Calculated properties

## a-InGaZnO4 obtained at a quenching rate of 3 K ps⁻¹, H atom (neighbours Ga at 1.53 Å (which has 3 O); nearest O at 2.24 and 2.69 Å) at an O vacancy holding two H (charge 0; as two H on metals; the missing O was bonded to 2 In and 1 Zn; nearest metals In at 2.0 Å, In at 2.1 Å, Zn at 2.2 Å, Ga at 2.9 Å and Zn at 3.3 Å)
LAK on r2SCAN geometries results
remark: such values missed their lab check, which had only other elements; a learned potential made the glass
C_Q (e²qQ/h) of ²H: 0.089 MHz
EFG tensor asymmetry: 0.06

## SiO2(101) (α-cristobalite, 4.9 single SiOH/nm²), reaction O-H* + MoOCl4 → O-MoOCl3* + HCl, 1.63 nm² cell
HSE06-D3(BJ)//r2SCAN+rVV10 results
remark: not checked against measurements
reaction energy from the separated reactants to the adsorbed products: -0.81 eV
reaction energy between isolated reactants and isolated products: -0.36 eV
product desorption energy: 0.46 eV